## diamond cubic Si (space group Fd-3m), Ni on Si's site, charge -1, spin 1/2, about Cs symmetry, nucleus: Si with 4 Si at 2.35 to 2.36 Å, 3.85 Å from the atom with the most spin, mean of 2 alike
DD-PBE0 on HSE06 geometries results
remark: not the lowest state that a search found; the ground state is unsure; the isotropic part lacks core polarization
isotropic hyperfine interaction with the ²⁹Si nucleus: -26.0 MHz
²⁹Si anisotropic hyperfine parameter b (with A∥ = a + 2b): -3.83 MHz